Calculated properties

WFeNi$_{6}$ [P4/mmm]
functional: MVS
density of states within about 0.2 eV of the Fermi level: 0.767 states/eV per atom
spin polarisation near the Fermi level: 2.63 %
largest spin moment on one atom: 3.249 μB

V$_{7}$Cu [I4/mmm]
functional: DFT (r2SCAN)
density of states within about 0.2 eV of the Fermi level: 1.141 states/eV per atom
shear modulus (Hill average): 46.34 GPa
Young's modulus (Hill average): 128.6 GPa
elastic constant C11: 259.3 GPa
elastic constant C12: 158.4 GPa
elastic constant C13: 155.9 GPa

BaZnIn [P$\bar{6}$m2]
functional: DFT (LDA)
density of states within about 0.2 eV of the Fermi level: 0.716 states/eV per atom
mean Fermi velocity: 3.763 10⁵ m/s

HfVSb [I4/mmm]
functional: DFT (r2SCAN)
density of states within about 0.2 eV of the Fermi level: 0.510 states/eV per atom
shear modulus (Hill average): 47.76 GPa
Young's modulus (Hill average): 127.8 GPa
elastic constant C11: 152.4 GPa
elastic constant C12: 105.8 GPa
elastic constant C13: 113.0 GPa

ZrPt2S3Se3 [P3m1]
functional: vdW-DF-C09
density of states within about 0.2 eV of the Fermi level: 0.093 states/eV per atom

V$_{2}$Pd$_{3}$Au$_{3}$ [Fmmm]
functional: LDA+SOC
density of states within about 0.2 eV of the Fermi level: 1.251 states/eV per atom
largest spin moment on one atom: 2.067 μB
largest orbital moment on one atom, in size: 0.064 μB

Pb$_{2}$VO$_{4}$ [I4/mmm]
functional: DFT (PBEsol)
density of states within about 0.2 eV of the Fermi level: 0.311 states/eV per atom
spin polarisation near the Fermi level: 85.42 %
largest spin moment on one atom: 0.692 μB

CoNiSi2 [P21]
functional: WC
density of states within about 0.2 eV of the Fermi level: 0.406 states/eV per atom

Mg$_{2}$Ni$_{2}$Si$_{3}$ [C2/m], +2% uniaxial strain along [100], other dimensions held
functional: TM
density of states within about 0.2 eV of the Fermi level: 0.303 states/eV per atom

MnFe$_{4}$Co$_{4}$Ni [P4mm], +1.5% uniaxial strain along [110]
functional: DFT (PBEsol)
density of states within about 0.2 eV of the Fermi level: 1.335 states/eV per atom
spin polarisation near the Fermi level: -2.04 %
largest spin moment on one atom: 2.316 μB
energy relative to the unstrained cell: 0.946 meV/atom
uniaxial stress, positive in tension: 1.895 GPa

dizirconium silicide [I4/mcm], +2.4% uniaxial strain along [110], other dimensions held
functional: vdW-DF-C09
density of states within about 0.2 eV of the Fermi level: 0.525 states/eV per atom

Ni$_{3}$AuIn$_{2}$ [P6/mmm]
functional: DFT (PBEsol)
density of states within about 0.2 eV of the Fermi level: 0.759 states/eV per atom

CoNiCuAl$_{2}$ [P3m1], at 3 GPa
functional: DFT (LDA)
density of states within about 0.2 eV of the Fermi level: 0.549 states/eV per atom

Sc2PSe [Pmmn], +1.5% biaxial strain in the (001) plane, other dimensions held
functional: DFT (r2SCAN)
density of states within about 0.2 eV of the Fermi level: 0.355 states/eV per atom
energy relative to the unstrained cell: 6.304 meV/atom
mean in-plane stress, positive in tension: 3.262 GPa

V$_{4}$Mo$_{3}$Cu [P4/mmm]
functional: WC
density of states within about 0.2 eV of the Fermi level: 1.033 states/eV per atom

V5Se2 [I4/mmm]
functional: HSE06+D3(BJ)
density of states within about 0.2 eV of the Fermi level: 0.546 states/eV per atom

Fe$_{7}$Ni [Cmmm], +3.6% biaxial strain in the (001) plane
functional: vdW-DF-C09
density of states within about 0.2 eV of the Fermi level: 1.003 states/eV per atom
spin polarisation near the Fermi level: 10.00 %
largest spin moment on one atom: 2.458 μB

La$_{2}$Al$_{2}$Pb$_{3}$Ge [P3m1], +0.8% uniaxial strain along [11-20]
functional: DFT (PBEsol)
density of states within about 0.2 eV of the Fermi level: 0.550 states/eV per atom
energy relative to the unstrained cell: 0.166 meV/atom
uniaxial stress, positive in tension: 0.306 GPa

LuB$_{2}$C$_{2}$ [P4/mbm], +3% shear strain between [110] and [001]
functional: DFT (PBEsol)
density of states within about 0.2 eV of the Fermi level: 0.149 states/eV per atom
energy relative to the unstrained cell: 2.157 meV/atom
shear stress: 2.582 GPa

Hf$_{2}$ZrO [Cc], +1% biaxial strain in the (001) plane
functional: r2SCAN+D3(BJ)
density of states within about 0.2 eV of the Fermi level: 0.305 states/eV per atom
energy relative to the unstrained cell: 3.214 meV/atom
mean in-plane stress, positive in tension: 2.907 GPa

W6IrRh [Pm-3]
functional: MGGAC
density of states within about 0.2 eV of the Fermi level: 0.948 states/eV per atom

Na$_{2}$FeRuSe$_{6}$ [R$\bar{3}$]
functional: DFT (PBEsol)
density of states within about 0.2 eV of the Fermi level: 0.737 states/eV per atom
spin polarisation near the Fermi level: 7.39 %
largest spin moment on one atom: 2.032 μB

Na$_{2}$CuSnCl$_{6}$ [R3], at 2 GPa
functional: r2SCAN-L
density of states within about 0.2 eV of the Fermi level: 0.213 states/eV per atom

HfTiTa$_{2}$Si$_{4}$ [Pmmm], on the lattice of HfTiV2Si4
functional: DFT (PBEsol)
density of states within about 0.2 eV of the Fermi level: 0.469 states/eV per atom

Ag3Pd5 [Cm]
functional: r2SCAN+D3(BJ)
density of states within about 0.2 eV of the Fermi level: 0.849 states/eV per atom

CdAg3 [P63/mmc], -0.75% biaxial strain in the (0001) plane
functional: DFT (PBEsol)
density of states within about 0.2 eV of the Fermi level: 0.240 states/eV per atom
energy relative to the unstrained cell: 0.849 meV/atom
mean in-plane stress, positive in tension: -1.147 GPa

Ta3Nb [Cmcm]
functional: hybrid DFT (HSE06)
density of states within about 0.2 eV of the Fermi level: 1.045 states/eV per atom

In$_{3}$As$_{2}$Sb [Immm], +1% biaxial strain in the (001) plane
functional: TASK
density of states within about 0.2 eV of the Fermi level: 0.500 states/eV per atom

Ca$_{2}$Pd$_{2}$Zn [Immm], +1.8% shear strain between [010] and [100]
functional: rMS-RPBEl
density of states within about 0.2 eV of the Fermi level: 0.398 states/eV per atom

Cu$_{2}$NiMoO$_{6}$ [R3]
functional: EV93
density of states within about 0.2 eV of the Fermi level: 0.397 states/eV per atom
spin polarisation near the Fermi level: -48.20 %
largest spin moment on one atom: 1.555 μB

Ag [Fm-3m], +0.75% biaxial strain in the (111) plane
functional: DFT (PBEsol)
density of states within about 0.2 eV of the Fermi level: 0.264 states/eV per atom
mean Fermi velocity: 14.17 10⁵ m/s

Hf$_{2}$Mn$_{3}$Ru [R$\bar{3}$m]
functional: GAM
density of states within about 0.2 eV of the Fermi level: 0.679 states/eV per atom
spin polarisation near the Fermi level: 35.82 %
largest spin moment on one atom: 2.044 μB